First-principles data

We ran DFT-PBEsol on Li5CaZn5Sn (space group Cm) and found that its average distance from Ca to its 14 nearest neighbors is 3.112 Å and its average distance from Li to its 14 nearest neighbors is 2.988 Å.